At the r2SCAN+D3(BJ) level, Cd2HgMg2S4Se (Imm2) (remark: doubtful: it includes the strain energy of another functional's geometry) shows an E_mix (ref. Cd3Mg2S4Se and Hg3Mg2S4Se, both Imm2) of 1.057 meV atom⁻¹.